Computed values

Crystal, Space group, Case, Method, Result
monoclinic Be3MgO4, "Cm, No. 8", "(010) surface plane, 7.1-Å-thick slab", PBE0@PBE, electron affinity χ 1.3 eV
orthorhombic ZrTiO4 (zirconium titanate), "Pmn21, No. 31", "(100) surface plane, 5.8-Å-thick slab", DFT-PBEsol, ionization energy 7.5 eV
HgZnTe2, P3m1, "neutral Te-on-Zn antisite (site 3 of 3), 36-atom cell", DFT-PBE, mean outward displacement of first-shell atoms from the defect site 0.306 Å; displacement d_max of the most displaced host atom 0.488 Å
monoclinic SnGeSi, "Cm, No. 8", "(010) surface plane, slab thickness 8.3 Å, H-passivated", DFT-PBEsol, theoretical bandgap energy 1.2 eV